Relaxed structures from a DFT study of O at the coincidence interface of Cu(111) with W(110)

They can include metastable forms and reference structures, such as a clean host or a free molecule. Learned potentials proposed many of the starting structures, and made any amorphous part.

A periodic cell (Cu119OW64), relaxed in r2SCAN with the first 36 atoms held:
184
Lattice="0 8.7579 0 -12.641 0 0 0 0.7303 21.6054" pbc="T T T"
W -0.008 2.207 18.65
W -1.585 4.397 18.65
W -0.008 6.586 18.65
W -1.585 8.776 18.65
W -6.326 2.131 18.687
W -9.49 2.154 18.694
W -3.163 2.186 18.675
W -7.908 4.32 18.687
W -4.744 4.343 18.694
W -11.07 4.376 18.675
W -9.49 6.533 18.694
W -6.326 6.51 18.687
W -3.163 6.565 18.675
W -7.908 8.699 18.687
W -4.744 8.722 18.694
W -11.07 8.755 18.675
Cu -0.149 0.766 20.852
Cu -2.719 0.875 20.915
Cu -7.755 1.314 20.92
Cu -1.443 2.955 20.852
Cu -11.514 3.065 20.915
Cu -6.479 3.503 20.92
Cu -0.149 5.145 20.852
Cu -2.719 5.254 20.915
Cu -7.755 5.693 20.92
Cu -1.443 7.334 20.852
Cu -11.514 7.444 20.915
Cu -6.479 7.882 20.92
Cu -10.264 1.044 20.977
Cu -5.219 1.21 20.967
Cu -3.969 3.233 20.977
Cu -9.015 3.4 20.967
Cu -10.264 5.423 20.977
Cu -5.219 5.589 20.967
Cu -3.969 7.612 20.977
Cu -9.015 7.779 20.967
Cu -0.171 1.7 1.344
Cu -1.444 3.889 1.344
Cu -0.17 6.08 1.348
Cu -1.443 8.268 1.343
Cu -2.719 1.732 1.376
Cu -10.261 1.797 1.422
Cu -7.752 1.885 1.441
Cu -5.262 1.852 1.44
Cu -11.536 3.925 1.381
Cu -8.997 4.044 1.447
Cu -3.998 3.983 1.417
Cu -6.51 4.072 1.439
Cu -2.719 6.11 1.376
Cu -10.258 6.176 1.424
Cu -5.262 6.229 1.438
Cu -7.75 6.263 1.438
Cu -11.537 8.303 1.381
Cu -8.998 8.423 1.443
Cu -3.998 8.363 1.413
Cu -6.511 8.454 1.434
Cu -11.564 1.038 3.435
Cu -1.448 1.018 3.408
Cu -2.716 3.223 3.43
Cu -0.185 3.21 3.41
Cu -11.558 5.417 3.437
Cu -1.449 5.398 3.411
Cu -2.716 7.601 3.428
Cu -0.188 7.589 3.414
Cu -9.032 1.09 3.507
Cu -6.513 1.101 3.519
Cu -3.985 1.058 3.464
Cu -10.292 3.255 3.476
Cu -7.767 3.289 3.528
Cu -5.254 3.275 3.504
Cu -3.987 5.438 3.466
Cu -9.022 5.467 3.51
Cu -6.512 5.477 3.52
Cu -10.294 7.633 3.474
Cu -7.77 7.672 3.517
Cu -5.254 7.653 3.491
Cu -10.321 0.325 5.535
Cu -5.246 0.337 5.547
Cu -2.708 0.287 5.489
Cu -0.203 0.282 5.486
Cu -11.58 2.488 5.499
Cu -3.976 2.497 5.513
Cu -1.452 2.469 5.479
Cu -10.306 4.704 5.536
Cu -2.71 4.671 5.484
Cu -0.195 4.662 5.482
Cu -1.457 6.847 5.487
Cu -11.583 6.867 5.5
Cu -3.979 6.883 5.515
Cu -7.784 0.372 5.586
Cu -9.043 2.541 5.577
Cu -6.509 2.553 5.599
Cu -7.765 4.739 5.603
Cu -5.247 4.718 5.567
Cu -9.046 6.919 5.566
Cu -6.517 6.936 5.575
Cu -2.711 1.698 7.548
Cu -0.219 1.691 7.564
Cu -10.338 1.8 7.587
Cu -5.227 1.814 7.613
Cu -11.604 3.924 7.558
Cu -3.959 3.92 7.557
Cu -1.457 3.878 7.556
Cu -9.052 4.049 7.629
Cu -2.725 6.076 7.562
Cu -0.228 6.072 7.564
Cu -10.348 6.176 7.583
Cu -5.258 6.202 7.596
Cu -7.797 6.26 7.639
Cu -1.473 8.245 7.581
Cu -11.617 8.3 7.559
Cu -3.973 8.324 7.562
Cu -9.069 8.429 7.618
Cu -6.527 8.45 7.636
Cu -7.771 1.896 7.667
Cu -6.47 4.04 7.723
Cu -11.58 0.957 9.63
Cu -3.971 0.983 9.614
Cu -2.665 3.023 9.596
Cu -10.342 3.331 9.644
Cu -11.596 5.339 9.629
Cu -4.083 5.343 9.559
Cu -10.339 7.706 9.63
Cu -5.274 7.78 9.646
Cu -1.481 0.772 9.713
Cu -9.079 1.315 9.7
Cu -6.477 1.421 9.733
Cu -0.173 3.021 9.684
Cu -1.507 5.171 9.695
Cu -9.099 5.681 9.7
Cu -6.575 5.783 9.719
Cu -2.79 7.383 9.678
Cu -0.212 7.396 9.681
Cu -7.827 3.586 9.759
Cu -7.82 7.99 9.754
O -4.744 3.675 10.719
W -7.878 2.147 11.95
W -11.039 2.179 11.915
W -1.554 2.224 11.924
W -9.446 4.346 11.941
W -6.291 4.342 11.927
W -12.629 4.405 11.919
W -3.131 4.399 11.906
W -7.874 6.511 11.942
W -11.037 6.561 11.906
W -4.704 6.612 11.918
W -1.552 6.588 11.924
W -9.466 8.725 11.925
W -6.299 8.723 11.931
W -12.612 8.776 11.913
W -3.13 8.775 11.914
W -4.732 2.11 11.972
W -12.627 2.192 14.159
W -9.47 2.163 14.177
W -6.31 2.155 14.181
W -3.149 2.185 14.163
W -7.893 4.347 14.184
W -11.049 4.368 14.163
W -4.73 4.36 14.167
W -1.566 4.384 14.166
W -9.47 6.544 14.172
W -6.311 6.531 14.171
W -12.625 6.572 14.16
W -3.146 6.56 14.16
W -11.047 8.746 14.165
W -7.889 8.722 14.177
W -4.73 8.725 14.185
W -1.569 8.763 14.16
W -7.898 2.149 16.448
W -11.054 2.179 16.429
W -4.735 2.167 16.439
W -1.574 2.19 16.423
W -6.318 4.342 16.445
W -12.634 4.38 16.419
W -9.475 4.351 16.44
W -3.155 4.371 16.43
W -7.896 6.531 16.444
W -4.736 6.539 16.44
W -11.054 6.557 16.43
W -1.577 6.572 16.421
W -9.476 8.73 16.44
W -6.315 8.719 16.444
W -3.157 8.748 16.429
W -12.635 8.758 16.419

A periodic cell (Cu119OW64), relaxed in r2SCAN with the first 36 atoms held:
184
Lattice="0 8.7579 0 -12.641 0 0 0 0.7303 21.6054" pbc="T T T"
W -0.008 2.207 18.65
W -1.585 4.397 18.65
W -0.008 6.586 18.65
W -1.585 8.776 18.65
W -6.326 2.131 18.687
W -9.49 2.154 18.694
W -3.163 2.186 18.675
W -7.908 4.32 18.687
W -4.744 4.343 18.694
W -11.07 4.376 18.675
W -9.49 6.533 18.694
W -6.326 6.51 18.687
W -3.163 6.565 18.675
W -7.908 8.699 18.687
W -4.744 8.722 18.694
W -11.07 8.755 18.675
Cu -0.149 0.766 20.852
Cu -2.719 0.875 20.915
Cu -7.755 1.314 20.92
Cu -1.443 2.955 20.852
Cu -11.514 3.065 20.915
Cu -6.479 3.503 20.92
Cu -0.149 5.145 20.852
Cu -2.719 5.254 20.915
Cu -7.755 5.693 20.92
Cu -1.443 7.334 20.852
Cu -11.514 7.444 20.915
Cu -6.479 7.882 20.92
Cu -10.264 1.044 20.977
Cu -5.219 1.21 20.967
Cu -3.969 3.233 20.977
Cu -9.015 3.4 20.967
Cu -10.264 5.423 20.977
Cu -5.219 5.589 20.967
Cu -3.969 7.612 20.977
Cu -9.015 7.779 20.967
Cu -0.149 1.705 1.343
Cu -1.421 3.894 1.343
Cu -0.147 6.084 1.342
Cu -1.422 8.274 1.343
Cu -2.697 1.74 1.38
Cu -10.232 1.802 1.417
Cu -7.721 1.89 1.439
Cu -5.235 1.859 1.449
Cu -11.513 3.929 1.379
Cu -8.969 4.049 1.441
Cu -3.973 3.991 1.419
Cu -6.481 4.08 1.439
Cu -2.697 6.12 1.376
Cu -10.234 6.18 1.417
Cu -5.236 6.24 1.444
Cu -7.723 6.27 1.435
Cu -11.513 8.307 1.376
Cu -8.971 8.428 1.441
Cu -3.974 8.371 1.422
Cu -6.482 8.46 1.442
Cu -11.512 1.047 3.426
Cu -1.403 1.029 3.408
Cu -2.673 3.236 3.433
Cu -0.139 3.219 3.406
Cu -11.515 5.426 3.43
Cu -1.403 5.407 3.405
Cu -2.67 7.614 3.433
Cu -0.139 7.598 3.404
Cu -8.977 1.098 3.503
Cu -6.463 1.112 3.532
Cu -3.942 1.075 3.48
Cu -10.241 3.263 3.468
Cu -7.715 3.3 3.52
Cu -5.206 3.291 3.512
Cu -8.98 5.477 3.501
Cu -6.467 5.495 3.518
Cu -3.942 5.455 3.466
Cu -10.247 7.642 3.467
Cu -7.723 7.681 3.519
Cu -5.206 7.671 3.513
Cu -10.243 0.333 5.524
Cu -2.644 0.307 5.489
Cu -0.124 0.294 5.471
Cu -11.505 2.496 5.491
Cu -3.913 2.528 5.538
Cu -1.381 2.488 5.464
Cu -10.247 4.711 5.526
Cu -2.647 4.694 5.485
Cu -0.128 4.673 5.478
Cu -11.513 6.876 5.494
Cu -3.911 6.909 5.526
Cu -1.38 6.861 5.47
Cu -7.705 0.378 5.597
Cu -5.174 0.369 5.591
Cu -8.967 2.549 5.565
Cu -6.434 2.568 5.606
Cu -7.711 4.757 5.583
Cu -5.184 4.757 5.562
Cu -8.982 6.928 5.565
Cu -6.451 6.957 5.592
Cu -2.608 1.732 7.531
Cu -0.119 1.708 7.545
Cu -1.377 3.898 7.544
Cu -2.621 6.127 7.542
Cu -1.367 8.269 7.537
Cu -10.25 1.79 7.574
Cu -11.525 3.92 7.557
Cu -8.985 4.042 7.613
Cu -3.9 4.002 7.564
Cu -6.438 4.097 7.645
Cu -0.129 6.08 7.566
Cu -10.261 6.165 7.576
Cu -7.707 6.278 7.648
Cu -5.162 6.27 7.628
Cu -11.513 8.299 7.555
Cu -8.974 8.426 7.616
Cu -3.861 8.381 7.601
Cu -7.689 1.897 7.659
Cu -5.113 1.85 7.7
Cu -6.409 8.479 7.683
Cu -2.701 3.146 9.54
Cu -1.294 0.806 9.602
Cu -11.451 0.916 9.647
Cu -10.236 3.266 9.626
Cu -11.48 5.288 9.645
Cu -3.897 5.52 9.618
Cu -2.591 7.479 9.622
Cu -10.221 7.642 9.623
Cu -8.983 1.258 9.687
Cu -0.118 3.003 9.678
Cu -5.191 3.549 9.684
Cu -7.719 3.576 9.744
Cu -1.386 5.18 9.687
Cu -8.977 5.632 9.675
Cu -0.089 7.376 9.699
Cu -7.704 7.964 9.747
Cu -5.066 7.994 9.721
Cu -6.424 1.416 9.77
Cu -6.415 5.839 9.765
O -3.198 1.469 10.7
W -11.071 2.202 11.916
W -4.745 2.155 11.911
W -1.584 2.216 11.898
W -6.319 4.322 11.942
W -12.639 4.393 11.914
W -9.48 4.354 11.922
W -3.154 4.435 11.905
W -7.912 6.522 11.947
W -4.748 6.543 11.92
W -11.055 6.572 11.905
W -1.574 6.592 11.916
W -9.482 8.729 11.927
W -12.637 8.79 11.921
W -7.893 2.146 11.956
W -6.332 8.712 11.958
W -3.181 8.681 11.973
W -9.487 2.165 14.172
W -6.329 2.155 14.184
W -3.169 2.176 14.156
W -0.003 2.192 14.161
W -7.907 4.345 14.18
W -4.748 4.345 14.164
W -11.063 4.372 14.163
W -1.583 4.374 14.15
W -9.486 6.544 14.175
W -6.325 6.529 14.181
W -3.167 6.541 14.18
W -0.004 6.569 14.157
W -7.909 8.722 14.186
W -4.749 8.727 14.179
W -11.065 8.75 14.162
W -1.585 8.758 14.159
W -7.906 2.149 16.445
W -11.064 2.179 16.428
W -4.748 2.162 16.441
W -1.584 2.19 16.418
W -6.325 4.34 16.445
W -9.486 4.351 16.44
W -3.167 4.361 16.429
W -0.004 4.38 16.419
W -7.906 6.529 16.445
W -4.745 6.538 16.441
W -11.064 6.557 16.429
W -1.586 6.566 16.419
W -9.486 8.731 16.44
W -6.327 8.716 16.45
W -3.166 8.748 16.429
W -0.001 8.757 16.421

A periodic cell (Cu119OW64), relaxed in r2SCAN with the first 36 atoms held:
184
Lattice="0 8.7579 0 -12.641 0 0 0 0.7303 21.6054" pbc="T T T"
W -0.008 2.207 18.65
W -1.585 4.397 18.65
W -0.008 6.586 18.65
W -1.585 8.776 18.65
W -6.326 2.131 18.687
W -9.49 2.154 18.694
W -3.163 2.186 18.675
W -7.908 4.32 18.687
W -4.744 4.343 18.694
W -11.07 4.376 18.675
W -9.49 6.533 18.694
W -6.326 6.51 18.687
W -3.163 6.565 18.675
W -7.908 8.699 18.687
W -4.744 8.722 18.694
W -11.07 8.755 18.675
Cu -0.149 0.766 20.852
Cu -2.719 0.875 20.915
Cu -7.755 1.314 20.92
Cu -1.443 2.955 20.852
Cu -11.514 3.065 20.915
Cu -6.479 3.503 20.92
Cu -0.149 5.145 20.852
Cu -2.719 5.254 20.915
Cu -7.755 5.693 20.92
Cu -1.443 7.334 20.852
Cu -11.514 7.444 20.915
Cu -6.479 7.882 20.92
Cu -10.264 1.044 20.977
Cu -5.219 1.21 20.967
Cu -3.969 3.233 20.977
Cu -9.015 3.4 20.967
Cu -10.264 5.423 20.977
Cu -5.219 5.589 20.967
Cu -3.969 7.612 20.977
Cu -9.015 7.779 20.967
Cu -0.144 1.707 1.344
Cu -1.416 3.898 1.347
Cu -0.145 6.086 1.346
Cu -1.417 8.277 1.345
Cu -2.691 1.743 1.381
Cu -10.229 1.801 1.415
Cu -7.717 1.889 1.433
Cu -5.229 1.859 1.445
Cu -11.509 3.929 1.379
Cu -8.965 4.049 1.435
Cu -3.966 3.992 1.424
Cu -6.474 4.079 1.437
Cu -2.69 6.12 1.38
Cu -10.229 6.18 1.416
Cu -5.226 6.237 1.446
Cu -7.716 6.269 1.432
Cu -11.509 8.308 1.378
Cu -8.965 8.426 1.438
Cu -3.967 8.372 1.421
Cu -6.476 8.457 1.437
Cu -11.505 1.048 3.427
Cu -1.393 1.033 3.413
Cu -2.659 3.239 3.443
Cu -0.13 3.221 3.413
Cu -11.504 5.428 3.429
Cu -1.394 5.411 3.417
Cu -2.661 7.617 3.436
Cu -0.132 7.6 3.409
Cu -8.97 1.094 3.497
Cu -6.456 1.108 3.515
Cu -3.93 1.076 3.476
Cu -10.234 3.262 3.463
Cu -7.711 3.299 3.508
Cu -5.193 3.289 3.507
Cu -8.97 5.475 3.497
Cu -6.456 5.49 3.514
Cu -3.927 5.456 3.481
Cu -10.238 7.641 3.466
Cu -7.711 7.675 3.515
Cu -5.195 7.667 3.506
Cu -10.233 0.327 5.524
Cu -2.627 0.318 5.492
Cu -0.109 0.298 5.477
Cu -11.491 2.495 5.491
Cu -3.893 2.533 5.538
Cu -1.362 2.491 5.485
Cu -10.234 4.706 5.522
Cu -2.625 4.694 5.51
Cu -0.109 4.677 5.479
Cu -11.5 6.874 5.497
Cu -3.894 6.915 5.54
Cu -1.369 6.869 5.482
Cu -7.696 0.368 5.582
Cu -5.168 0.366 5.566
Cu -8.961 2.542 5.555
Cu -6.434 2.566 5.574
Cu -5.163 4.747 5.562
Cu -7.698 4.753 5.577
Cu -8.967 6.922 5.56
Cu -6.43 6.944 5.587
Cu -1.34 8.283 7.543
Cu -0.094 1.703 7.566
Cu -10.232 1.774 7.574
Cu -2.571 1.776 7.559
Cu -7.681 1.879 7.636
Cu -5.132 1.885 7.613
Cu -11.499 3.907 7.561
Cu -1.341 3.895 7.572
Cu -8.968 4.026 7.606
Cu -3.847 4.007 7.602
Cu -6.423 4.088 7.623
Cu -10.248 6.149 7.575
Cu -2.592 6.123 7.57
Cu -0.113 6.073 7.573
Cu -7.69 6.263 7.643
Cu -5.138 6.252 7.625
Cu -11.499 8.287 7.564
Cu -8.964 8.407 7.609
Cu -3.854 8.398 7.585
Cu -6.408 8.461 7.654
Cu -3.794 1.173 9.573
Cu -10.187 3.222 9.635
Cu -5.189 3.547 9.643
Cu -3.886 5.588 9.636
Cu -10.188 7.601 9.624
Cu -2.58 7.551 9.616
Cu -1.287 0.803 9.652
Cu -11.422 0.884 9.654
Cu -8.931 1.214 9.665
Cu -6.37 1.395 9.748
Cu -0.071 2.988 9.688
Cu -7.699 3.537 9.731
Cu -11.453 5.243 9.653
Cu -1.397 5.159 9.679
Cu -8.952 5.588 9.666
Cu -0.054 7.343 9.703
Cu -7.676 7.921 9.734
Cu -5.09 7.922 9.719
Cu -6.397 5.792 9.762
O -3.167 2.863 10.706
W -4.756 2.131 11.925
W -11.083 2.183 11.915
W -1.598 2.189 11.899
W -9.489 4.348 11.928
W -0.009 4.381 11.914
W -7.919 6.51 11.943
W -4.765 6.513 11.937
W -11.062 6.56 11.904
W -1.591 6.565 11.903
W -9.492 8.725 11.917
W -3.187 8.676 11.916
W -0.017 8.78 11.907
W -7.899 2.125 11.951
W -6.339 4.307 11.955
W -3.159 4.423 11.966
W -6.335 8.7 11.956
W -1.587 8.755 14.149
W -6.333 2.145 14.19
W -9.491 2.163 14.171
W -3.168 2.168 14.161
W -0.006 2.184 14.16
W -7.911 4.338 14.182
W -4.75 4.343 14.176
W -11.068 4.367 14.163
W -1.586 4.373 14.158
W -9.492 6.541 14.173
W -6.331 6.525 14.185
W -3.169 6.56 14.18
W -0.008 6.566 14.152
W -11.07 8.744 14.158
W -7.914 8.716 14.183
W -4.753 8.727 14.174
W -7.91 2.15 16.445
W -11.067 2.179 16.427
W -4.749 2.16 16.444
W -1.585 2.188 16.419
W -6.328 4.339 16.449
W -9.489 4.351 16.439
W -3.168 4.364 16.43
W -0.005 4.381 16.422
W -7.91 6.529 16.445
W -4.747 6.54 16.443
W -11.068 6.557 16.428
W -1.588 6.568 16.417
W -9.49 8.732 16.441
W -6.329 8.716 16.447
W -3.168 8.749 16.43
W -0.006 8.755 16.418

A periodic cell (Cu119OW64), relaxed in r2SCAN with the first 36 atoms held:
184
Lattice="0 8.7579 0 -12.641 0 0 0 0.7303 21.6054" pbc="T T T"
W -0.008 2.207 18.65
W -1.585 4.397 18.65
W -0.008 6.586 18.65
W -1.585 8.776 18.65
W -6.326 2.131 18.687
W -9.49 2.154 18.694
W -3.163 2.186 18.675
W -7.908 4.32 18.687
W -4.744 4.343 18.694
W -11.07 4.376 18.675
W -9.49 6.533 18.694
W -6.326 6.51 18.687
W -3.163 6.565 18.675
W -7.908 8.699 18.687
W -4.744 8.722 18.694
W -11.07 8.755 18.675
Cu -0.149 0.766 20.852
Cu -2.719 0.875 20.915
Cu -7.755 1.314 20.92
Cu -1.443 2.955 20.852
Cu -11.514 3.065 20.915
Cu -6.479 3.503 20.92
Cu -0.149 5.145 20.852
Cu -2.719 5.254 20.915
Cu -7.755 5.693 20.92
Cu -1.443 7.334 20.852
Cu -11.514 7.444 20.915
Cu -6.479 7.882 20.92
Cu -10.264 1.044 20.977
Cu -5.219 1.21 20.967
Cu -3.969 3.233 20.977
Cu -9.015 3.4 20.967
Cu -10.264 5.423 20.977
Cu -5.219 5.589 20.967
Cu -3.969 7.612 20.977
Cu -9.015 7.779 20.967
Cu -0.192 1.698 1.348
Cu -1.464 3.886 1.348
Cu -0.192 6.076 1.347
Cu -1.464 8.264 1.344
Cu -2.74 1.729 1.377
Cu -10.283 1.796 1.427
Cu -5.286 1.846 1.434
Cu -7.777 1.879 1.441
Cu -11.558 3.922 1.386
Cu -9.023 4.04 1.448
Cu -4.02 3.978 1.413
Cu -6.535 4.066 1.43
Cu -2.74 6.107 1.376
Cu -10.284 6.175 1.424
Cu -5.286 6.226 1.431
Cu -7.777 6.26 1.437
Cu -11.561 8.302 1.383
Cu -6.536 8.447 1.431
Cu -4.02 8.358 1.413
Cu -9.025 8.42 1.451
Cu -11.605 1.033 3.441
Cu -1.492 1.014 3.413
Cu -2.759 3.217 3.432
Cu -0.229 3.204 3.418
Cu -11.607 5.411 3.44
Cu -1.494 5.393 3.415
Cu -2.758 7.596 3.43
Cu -0.233 7.583 3.415
Cu -4.027 1.049 3.461
Cu -9.072 1.083 3.517
Cu -6.557 1.088 3.513
Cu -10.332 3.249 3.484
Cu -7.812 3.28 3.521
Cu -5.297 3.262 3.492
Cu -4.027 5.428 3.461
Cu -9.074 5.464 3.508
Cu -6.557 5.465 3.5
Cu -10.342 7.629 3.479
Cu -5.295 7.64 3.489
Cu -7.813 7.662 3.519
Cu -10.378 0.322 5.545
Cu -5.306 0.314 5.538
Cu -2.775 0.279 5.498
Cu -0.267 0.276 5.485
Cu -11.639 2.484 5.505
Cu -4.037 2.485 5.51
Cu -1.52 2.463 5.488
Cu -10.379 4.7 5.539
Cu -5.309 4.698 5.541
Cu -2.779 4.656 5.504
Cu -0.269 4.656 5.486
Cu -1.527 6.84 5.492
Cu -11.652 6.863 5.505
Cu -4.035 6.862 5.515
Cu -7.838 0.356 5.594
Cu -9.097 2.53 5.587
Cu -6.576 2.528 5.584
Cu -7.845 4.736 5.575
Cu -9.115 6.92 5.569
Cu -6.576 6.904 5.56
Cu -2.793 1.688 7.57
Cu -0.307 1.694 7.559
Cu -10.413 1.812 7.595
Cu -5.315 1.75 7.586
Cu -11.701 3.933 7.558
Cu -4.069 3.896 7.574
Cu -1.562 3.862 7.583
Cu -9.149 4.04 7.619
Cu -6.613 4.023 7.616
Cu -2.811 6.052 7.592
Cu -0.318 6.071 7.558
Cu -10.427 6.19 7.587
Cu -7.883 6.248 7.633
Cu -5.325 6.155 7.583
Cu -1.557 8.237 7.582
Cu -11.693 8.314 7.561
Cu -4.056 8.283 7.566
Cu -9.128 8.44 7.637
Cu -6.59 8.389 7.618
Cu -7.83 1.848 7.72
Cu -4.046 0.898 9.593
Cu -11.7 1.017 9.628
Cu -5.448 3.212 9.587
Cu -10.456 3.382 9.645
Cu -11.695 5.394 9.614
Cu -5.346 7.632 9.618
Cu -10.439 7.777 9.646
Cu -1.555 0.781 9.716
Cu -9.211 1.334 9.722
Cu -2.893 3.002 9.692
Cu -0.315 3.051 9.663
Cu -7.95 3.607 9.735
Cu -4.167 5.25 9.659
Cu -1.592 5.162 9.712
Cu -9.207 5.73 9.719
Cu -6.644 5.65 9.68
Cu -2.872 7.355 9.706
Cu -0.301 7.428 9.662
Cu -7.885 7.955 9.728
O -6.282 1.484 10.739
W -11.003 2.172 11.92
W -7.84 2.152 11.931
W -4.682 2.2 11.917
W -1.547 2.221 11.928
W -9.432 4.327 11.928
W -12.596 4.389 11.906
W -6.258 4.409 11.936
W -3.108 4.394 11.93
W -7.854 6.526 11.937
W -11.023 6.553 11.904
W -4.686 6.572 11.914
W -1.53 6.594 11.926
W -9.432 8.725 11.934
W -12.596 8.762 11.918
W -3.111 8.787 11.927
W -6.283 8.671 11.977
W -12.612 2.188 14.157
W -9.458 2.164 14.177
W -6.294 2.164 14.175
W -3.131 2.191 14.175
W -7.877 4.341 14.173
W -11.033 4.366 14.161
W -4.709 4.364 14.171
W -1.55 4.386 14.163
W -9.453 6.54 14.17
W -6.293 6.53 14.19
W -12.611 6.567 14.16
W -3.134 6.569 14.167
W -11.033 8.743 14.165
W -7.875 8.724 14.179
W -4.713 8.745 14.171
W -1.552 8.765 14.162
W -11.044 2.176 16.429
W -7.891 2.152 16.445
W -4.726 2.168 16.441
W -1.566 2.193 16.421
W -6.307 4.34 16.445
W -12.625 4.379 16.42
W -9.467 4.353 16.439
W -3.149 4.375 16.433
W -7.887 6.53 16.443
W -4.728 6.546 16.44
W -11.045 6.556 16.429
W -1.567 6.571 16.421
W -9.469 8.729 16.443
W -6.306 8.725 16.443
W -12.625 8.759 16.42
W -3.146 8.75 16.435

A periodic cell (Cu119OW64), relaxed in r2SCAN with the first 36 atoms held:
184
Lattice="0 8.7579 0 -12.641 0 0 0 0.7303 21.6054" pbc="T T T"
W -0.008 2.207 18.65
W -1.585 4.397 18.65
W -0.008 6.586 18.65
W -1.585 8.776 18.65
W -6.326 2.131 18.687
W -9.49 2.154 18.694
W -3.163 2.186 18.675
W -7.908 4.32 18.687
W -4.744 4.343 18.694
W -11.07 4.376 18.675
W -9.49 6.533 18.694
W -6.326 6.51 18.687
W -3.163 6.565 18.675
W -7.908 8.699 18.687
W -4.744 8.722 18.694
W -11.07 8.755 18.675
Cu -0.149 0.766 20.852
Cu -2.719 0.875 20.915
Cu -7.755 1.314 20.92
Cu -1.443 2.955 20.852
Cu -11.514 3.065 20.915
Cu -6.479 3.503 20.92
Cu -0.149 5.145 20.852
Cu -2.719 5.254 20.915
Cu -7.755 5.693 20.92
Cu -1.443 7.334 20.852
Cu -11.514 7.444 20.915
Cu -6.479 7.882 20.92
Cu -10.264 1.044 20.977
Cu -5.219 1.21 20.967
Cu -3.969 3.233 20.977
Cu -9.015 3.4 20.967
Cu -10.264 5.423 20.977
Cu -5.219 5.589 20.967
Cu -3.969 7.612 20.977
Cu -9.015 7.779 20.967
Cu -0.127 1.713 1.347
Cu -1.4 3.904 1.346
Cu -0.128 6.093 1.345
Cu -1.4 8.284 1.348
Cu -2.672 1.749 1.385
Cu -10.211 1.805 1.413
Cu -7.696 1.895 1.429
Cu -5.208 1.865 1.448
Cu -11.493 3.933 1.377
Cu -3.947 3.999 1.425
Cu -8.944 4.053 1.432
Cu -6.456 4.085 1.437
Cu -2.673 6.129 1.383
Cu -10.211 6.184 1.411
Cu -5.209 6.243 1.448
Cu -7.697 6.273 1.432
Cu -11.492 8.313 1.375
Cu -8.944 8.431 1.432
Cu -3.948 8.378 1.425
Cu -6.455 8.463 1.439
Cu -1.359 1.043 3.42
Cu -11.47 1.056 3.427
Cu -0.097 3.231 3.412
Cu -2.625 3.252 3.444
Cu -11.47 5.435 3.423
Cu -1.36 5.422 3.414
Cu -2.627 7.629 3.443
Cu -0.095 7.611 3.41
Cu -8.931 1.103 3.489
Cu -6.419 1.12 3.516
Cu -3.893 1.087 3.482
Cu -10.199 3.271 3.456
Cu -7.676 3.307 3.51
Cu -5.163 3.302 3.506
Cu -8.935 5.482 3.492
Cu -6.42 5.498 3.52
Cu -3.895 5.466 3.481
Cu -10.2 7.648 3.456
Cu -7.674 7.684 3.511
Cu -5.16 7.678 3.511
Cu -10.175 0.334 5.513
Cu -2.576 0.336 5.508
Cu -0.053 0.313 5.483
Cu -11.439 2.509 5.483
Cu -1.313 2.506 5.485
Cu -3.849 2.558 5.532
Cu -10.182 4.714 5.516
Cu -2.577 4.721 5.508
Cu -0.058 4.693 5.476
Cu -11.438 6.886 5.486
Cu -3.848 6.931 5.542
Cu -1.313 6.889 5.477
Cu -7.64 0.38 5.579
Cu -5.116 0.384 5.57
Cu -8.913 2.548 5.55
Cu -6.384 2.583 5.582
Cu -7.646 4.76 5.581
Cu -5.116 4.763 5.575
Cu -8.911 6.928 5.552
Cu -6.378 6.957 5.59
Cu -0.023 6.105 7.549
Cu -0.024 1.721 7.565
Cu -10.174 1.766 7.566
Cu -2.526 1.8 7.557
Cu -7.625 1.884 7.635
Cu -5.085 1.907 7.614
Cu -11.431 3.917 7.561
Cu -1.269 3.926 7.552
Cu -8.907 4.02 7.599
Cu -3.797 4.054 7.596
Cu -10.171 6.147 7.569
Cu -2.515 6.19 7.561
Cu -7.619 6.266 7.637
Cu -5.069 6.275 7.643
Cu -11.419 8.3 7.563
Cu -1.25 8.341 7.561
Cu -8.892 8.402 7.598
Cu -3.789 8.432 7.592
Cu -6.349 4.098 7.659
Cu -6.339 8.473 7.658
Cu -3.832 1.268 9.602
Cu -10.109 3.16 9.625
Cu -2.535 3.289 9.603
Cu -1.236 5.286 9.637
Cu -8.851 5.543 9.647
Cu -10.088 7.561 9.626
Cu -2.45 7.673 9.577
Cu -11.352 0.854 9.656
Cu -8.852 1.16 9.658
Cu -0.005 3 9.674
Cu -7.607 3.506 9.717
Cu -5.024 3.578 9.738
Cu -11.328 5.219 9.673
Cu -3.733 5.66 9.672
Cu -12.577 7.349 9.675
Cu -7.591 7.888 9.72
Cu -4.998 7.933 9.734
Cu -6.335 1.402 9.76
Cu -6.309 5.782 9.761
O -1.617 0.664 10.718
W -7.93 2.141 11.949
W -4.778 2.121 11.942
W -11.093 2.176 11.906
W -9.503 4.349 11.906
W -3.203 4.335 11.913
W -0.03 4.38 11.905
W -7.931 6.515 11.939
W -4.778 6.514 11.949
W -1.628 6.499 11.918
W -11.095 6.58 11.904
W -9.521 8.73 11.921
W -3.203 8.709 11.918
W -0.044 8.754 11.907
W -1.602 2.237 11.957
W -6.36 4.313 11.954
W -6.342 8.687 11.959
W -6.344 2.143 14.186
W -9.504 2.163 14.17
W -3.184 2.162 14.166
W -0.019 2.182 14.155
W -7.927 4.339 14.181
W -4.764 4.337 14.179
W -11.082 4.367 14.155
W -1.603 4.375 14.171
W -9.505 6.54 14.167
W -6.347 6.521 14.187
W -3.188 6.543 14.168
W -0.018 6.563 14.152
W -11.079 8.743 14.166
W -7.927 8.719 14.18
W -4.767 8.717 14.188
W -1.602 8.742 14.158
W -7.918 2.148 16.444
W -11.073 2.18 16.431
W -4.756 2.159 16.446
W -1.595 2.184 16.419
W -6.336 4.337 16.447
W -9.498 4.352 16.438
W -3.176 4.362 16.432
W -0.014 4.377 16.417
W -7.919 6.529 16.445
W -4.757 6.534 16.445
W -11.074 6.554 16.427
W -1.595 6.568 16.421
W -9.497 8.731 16.437
W -6.337 8.716 16.447
W -3.178 8.741 16.434
W -0.011 8.756 16.419
